When In-doped wurtzite AlN with In on 4.17% of cation sites (fully relaxed Al₄₆In₂N₄₈ supercell, one special quasi-random structure) is calculated with r²SCAN (remark: not checked against measurements), the cell parameter a is 3.124 Å and the lattice parameter c is 5.013 Å.

When Sn_4 cluster on low-cristobalite SiO₂(101) with 4.9 single silanol groups per square nanometre (lowest-energy structure found, unreacted with the surface) is calculated with GGA-PBEsol (remark: the same calculation in r2SCAN+rVV10 missed its lab check), the per-atom dissociation energy of the supported cluster into isolated adatoms is 1.91 eV and the fragmentation energy into adsorbed clusters of 2 and 2 atoms is 4.06 eV.

When the InH⁻ + OH channel of dissociative attachment to InH(OH) in the gas phase is calculated with B2GP-PLYP-D3(BJ)//ωB97X-D3(BJ) (remark: not checked against measurements), the thermodynamic threshold energy at 0 K is 2.16 eV.

When CH3F adsorbed on Si(111), with one H on each top Si atom (coverage 0.87 per nm², intact) is calculated with r²SCAN+rVV10, the net Bader charge of the adsorbate is -0.02 e and the adsorbate-induced shift of the vacuum level is -0.30 eV.

We ran detailed balance with unit sticking on r²SCAN+rVV10//rev-vdW-DF2 on adsorbed SiF₃CH₃ on Si-terminated NiSi₂(111) (remark: the same calculation in rev-vdW-DF2 missed its lab check on binding energies) and found that its common logarithm of the desorption rate coefficient k_des in s⁻¹ at 200 °C is 12.8, its common logarithm of the desorption rate coefficient k_des in s⁻¹ at 300 °C is 13.1 and its common logarithm of the desorption rate coefficient k_des in s⁻¹ at 400 °C is 13.3.

When aqueous [Cd(C3H3N2)(H2O)5]⁺ (octahedral, singlet, ligand bound by 1 ring N; ligand, in any protonation state: pyrazole) is calculated with ωB97M-V/SMD//B3LYP-D4 with no outer waters, the Cd–N(ring) WBI is 0.23, the smallest Wiberg bond order among the Cd–OH2 bonds is 0.08 and the largest Cd–O(water) Wiberg bond index is 0.11.

When Na_i in a-SiCN:H ([H] = 39 at.%) (E_F = E_g/2 above the VBM) is calculated with r²SCAN+rVV10 on r²SCAN geometries (remark: not checked against measurements; the glass is a bond-switching model), the minimum-energy charge state q is 1 e.

We ran LC-ωPBE-D3(BJ)/SMD//B3LYP-D4 on Si–O cleavage by HF at SiF₂-O in the SiF₂O(SiH₂O)₂ ring (strained-SiO₂ cluster model, aqueous) (3 additional explicit H₂O, etchant at 1 mol L⁻¹, associative reaction path) (remark: this method missed its lab check; the change with temperature is unreliable) and found that its base-10 logarithm of the per-bond Eyring rate in s⁻¹ at 80 °C and an etchant concentration of 1 mol L⁻¹ is 5.0.

When BHBr* dissociation to BH* + Br* at the (110) surface of tungsten is calculated with RPBE//rev-vdW-DF2, the activation energy from the adsorbed reactant is 0.32 eV.

When a freestanding 2H-phase MoSe₂ monolayer with two neighboring Se vacancies in the same Se plane is calculated with rev-vdW-DF2 (remark: such values missed their lab check), the trap level E_t − E_v (+1/0) is -0.53 eV, the trap depth E_c − E_t (+1/0) is 2.02 eV, the defect level ε(+1/0) with respect to the vacuum level is -6.06 eV, the trap level E_t − E_v (0/-1) is 1.22 eV, the trap depth E_c − E_t (0/-1) is 0.28 eV and the defect level ε(0/-1) with respect to the vacuum level is -4.32 eV.

When the gas-phase reaction NCCHO → HCO + CN is calculated with rev-vdW-DF2//PBE0-D3(BJ) (remark: not checked against measurements), the reaction enthalpy at 298 K is 429.4 kJ/mol.

We ran PBE0-D3(BJ)//ωB97X-D3(BJ) on gaseous FeH(CO)2 (name: dicarbonylhydridoiron) (remark: not checked against measurements; a ground state's spin is unsure) and found that its vertical ionization potential is 8.01 eV, its vertical first electron affinity is 1.24 eV and its electron affinity (adiabatic) is 1.71 eV.

We ran scalar-relativistic r²SCAN on the argon–hafnium neutral-atom pair in isolation (in the lowest electronic state located) and found that its highest occupied orbital eigenvalue ε_H at 3.5 Å is -3.67 eV.

We ran PBEsol + Boltzmann transport with a constant mean free path on Li₂AgSn in F4̄3m (r2SCAN lattice parameters and atomic positions) (remark: the same calculation in r2SCAN missed its lab check) and found that its n_H(295 K) from the magnitude of the mean Hall coefficient is 2.64 ×10²² cm⁻³ and its μ_H/λ at 295 K (mean free path λ in nm) is 1.95 cm²/Vs.

We ran ωB97M-V//ωB97X-D3(BJ) on gaseous SiCl(NMe2) (name: chloro(dimethylamido)silicon) and found that its ground-state multiplicity is 1.

We ran r²SCAN+rVV10//rev-vdW-DF2 on the decomposition of surface-bound RuO₂ to surface-bound RuO and O on Ru(0001) already carrying 3.9 O adatoms per nm² (supercell area of 1.02 nm²) (remark: the same calculation in rev-vdW-DF2 missed its lab check on clean surfaces' barriers; the layer rearranges into a higher form than its reference, and a lower one may exist) and found that its activation energy from the adsorbed reactant is 0.53 eV and its E_TS − E(separately adsorbed products) is 0.32 eV.

We ran PBEsol + Landauer transport on the Mo-Mo contact between bcc (110) faces with interfacial Cl at 3.6 at/nm² (sequence from the lowest layer up, close-packed atomic rows parallel to each other) (remark: the same calculation in r2SCAN missed its lab check on sharp joins of pure metals; an idealized interface) and found that its RA is 0.606 fΩ m², its electron reflection coefficient R (mean) is 42.0 % and its area-normalized Landauer conductance is 0.6926 ×10¹⁵ S/m².

When the reactant complex of the gas-phase protolysis Ir(acac)(CO)2 + HCOOH → Ir(HCOO)(CO)2 + Hacac (singlet; Hacac: acetylacetone (enol), acac: acetylacetonate) is calculated with r²SCAN-D4//ωB97X-D3(BJ) (remark: not checked against measurements), the relative enthalpy ΔH at 298 K (isolated reactants taken as zero) is -29.6 kJ/mol.

When the AbbA BccB stacking configuration of a parallel InSe bilayer (4 GPa out-of-plane compression, bottom-to-top site notation, anions capitalized) is calculated with rev-vdW-DF2 (remark: not checked against measurements), the potential step (top vacuum minus bottom vacuum) is -13.6 mV, the ω_shear (rigid layers) is 23.7 cm⁻¹, the layer-breathing mode (LBM) frequency for rigid layers is 41.4 cm⁻¹ and the atom-averaged electrostatic potential of the upper layer minus that of the lower layer is -13.6 mV.

When the Σ21 (4-21)[11-2] symmetric tilt grain boundary in fcc Cu is calculated with PBEsol + Landauer transport (remark: the same calculation in r2SCAN missed its lab check), the RA is 0.104 fΩ m², the electron reflection coefficient R (mean) is 10.6 % and the area-normalized Landauer conductance is 1.025 ×10¹⁵ S/m².

When an O atom (bonded to 3 In and 1 Ga; to 2 In and 1 Ga without the defect; 3.25 Å from the defect) at an O vacancy (charge +2; the missing O was bonded to 1 In, 1 Ga and 1 Zn; nearest metals In at 2.2 Å, Zn at 2.7 Å, Ga at 2.8 Å, Zn at 3.0 Å and Zn at 3.2 Å) in a-InGaZnO₄ at a low density of 5.24 g/cm³ is calculated with HSE06 on r²SCAN geometries (remark: such values missed their lab check; a learned potential made the glass), the C_Q(¹⁷O) is 1.72 MHz.

When the hydrogen–palladium neutral-atom pair in isolation (vs. E_cm, classical scattering on the repulsive part of V(r), lowest state found) is calculated with scalar-relativistic r²SCAN (remark: not checked against measurements), the elastic momentum-transfer cross section Q_m at 100 eV is 1.02 Å², the elastic momentum-transfer cross section Q_m at 300 eV is 0.509 Å², the elastic momentum-transfer cross section Q_m at 1000 eV is 0.184 Å² and the elastic momentum-transfer cross section Q_m at 3000 eV is 0.0588 Å².

We ran r²SCAN+rVV10//rev-vdW-DF2 on the reaction HF* → F* + H* on Co(0001) (remark: the same calculation in rev-vdW-DF2 missed its lab check) and found that its activation energy from the adsorbed reactant is 0.47 eV and its energy of the activated complex relative to the reactant in the gas phase is 0.25 eV.

When SiBr₃Cl(ads) → SiBr₂Cl(ads) + Br(ads) on Si-terminated C54-phase TiSi₂(111) is calculated with RPBE//rev-vdW-DF2 (remark: not checked against measurements), the reaction energy relative to isolated adsorbed species, without coadsorbate interactions is -0.56 eV.

When scandium replacing aluminum paired with a vacancy of nitrogen at the 180-degree domain wall on (112̄0) in wurtzite AlN (inversion boundary with armchair geometry, translated as a flat plane, one defect of charge +1 per 107 Å² of boundary, on sites (0.333, 0.667, 0) and (0.333, 0.667, -0.5) of the nonpolar prototype cell) is calculated with HSE06 on r²SCAN+rVV10 geometries (remark: not checked against measurements), the E_b of the pristine domain wall (same wall area) is 2.017 eV.

When layered hexagonal AlN doped with 33.3 cat% Lu, held flat (fully relaxed Al₃₂Lu₁₆N₄₈ supercell, one special quasi-random structure) is calculated with r²SCAN+rVV10 (remark: not checked against measurements), the energy relative to the wurtzite-type (B4) structure is 167.6 meV per formula unit.

When W randomly substituted for Si in WSi₂ in I4/mmm (5.8 defects per 100 lattice sites, i.e. 9% of the Si sublattice) is calculated with GGA-PBEsol, the density of states at the Fermi level is 0.25 states/(eV atom).

We ran ωB97M-V//ωB97X-D3(BJ) on the gas-phase dissociation VO2F⁻ → VO2⁻ + F (remark: not checked against measurements; unsure, as CCSD(T) disagrees) and found that its E_diss at 0 K is 6.55 eV.

When the acid dissociation [Ni(OH)₂(H₂O)₄] ⇌ [Ni(OH)₃(H₂O)₃]⁻ + H⁺ in water is calculated with PBE0-D3(BJ)/SMD//B3LYP-D4 with 12 explicit outer waters (remark: the same calculation in ωB97M-V/SMD missed its lab check; the method's mean absolute error on like measurements is 2.2 log units), the pKa value at 25 °C is 9.9.

We ran scalar-relativistic LDA on the chlorine–ruthenium neutral-atom pair in isolation (vs. E_cm, classical scattering on the repulsive part of V(r), lowest state found) (remark: not checked against measurements) and found that its elastic momentum-transfer cross section Q_m at 100 eV is 3.66 Å², its elastic momentum-transfer cross section Q_m at 300 eV is 2.33 Å², its elastic momentum-transfer cross section Q_m at 1000 eV is 1.23 Å² and its elastic momentum-transfer cross section Q_m at 3000 eV is 0.599 Å².

When Si–H bond cleavage in the silicon cluster model SiH(SiH₃)₂-H by H₂F₃⁻ in aqueous solution (3 additional explicit H₂O, etchant at 1 mol L⁻¹, associative reaction path) is calculated with PBE0-D3(BJ)/SMD//B3LYP-D4 (remark: this method missed its lab check; the change with temperature is unreliable), the base-10 logarithm of the per-bond Eyring rate in s⁻¹ at 80 °C and an etchant concentration of 1 mol L⁻¹ is 0.5.

When 4-atom Rh nanocluster on ML h-BN (unreacted with the surface) is calculated with r²SCAN+rVV10 (remark: this method missed its lab check), the energy of the heaped or upright form less the flat-lying form is -0.79 eV.